When [Ir(OH)4(H2O)2]- (solvent: water) (six-coordinate octahedral, total spin 0) is calculated with B3LYP-D4/C-PCM with no outer waters, the shortest bond distance r(Ir–OH) is 2.022 Å, the max. iridium–hydroxide bond length r(Ir–OH) is 2.072 Å and the distance between iridium and the coordinated water oxygen is 2.146 Å.